With rev-vdW-DF2, we obtain for ZrLi (P4/nmm) a density of states within about 0.2 eV of the Fermi level of 0.750 states/eV per atom and a mean Fermi velocity of 2.569 10⁵ m/s.
With GGA-PBE, we obtain for the cobalt platinum silicide Co3PtSi4 (R3) (+3.38% [11-20]/[0001] shear strain) a density of states within about 0.2 eV of the Fermi level of 0.431 states/eV per atom, an energy relative to the unstrained cell of 3.312 meV/atom and a shear stress of 2.624 GPa.
Calculations on the molybdenum niobium sulfide MoNbS4 (P-6m2) (+1.2% biaxial strain parallel to (0001)) with GFN1-xTB (tight binding) yield a density of states within about 0.2 eV of the Fermi level of 0.764 states/eV per atom, an energy relative to the unstrained cell of 2.703 meV/atom and a mean in-plane stress, positive in tension of 1.906 GPa.
Calculations on the lithium lanthanum zinc germanide LiLaZn4Ge4 (P4mm) with GGA-PBE yield a density of states within about 0.2 eV of the Fermi level of 0.192 states/eV per atom.
Calculations on TlInBi2 intermetallic (P4/mmm) with GGA-PBE (remark: doubtful: the k-mesh, or the interpolation on it, may be too coarse) yield a density of states within about 0.2 eV of the Fermi level of 0.503 states/eV per atom and a mean Fermi velocity of 6.477 10⁵ m/s.
Calculations on Ge2Al2S5 (P-3m1) with DFT-LDA yield a density of states within about 0.2 eV of the Fermi level of 0.030 states/eV per atom.
With GGA-PBE, we obtain for MnCo7 intermetallic (P4/mmm) (-2.4% biaxial strain parallel to (001)) a density of states within about 0.2 eV of the Fermi level of 1.405 states/eV per atom, a spin polarisation near the Fermi level of -20.44 % and a largest spin moment on one atom of 1.709 μB.
Calculations on the cobalt nickel germanide CoNi3Ge4 (Pm) (under biaxial strain of -3.6% in the (001) plane, other dimensions fixed) with GGA-PBEsol yield a density of states within about 0.2 eV of the Fermi level of 0.293 states/eV per atom, an energy relative to the unstrained cell of 45.27 meV/atom and a mean in-plane stress, positive in tension of -16.86 GPa.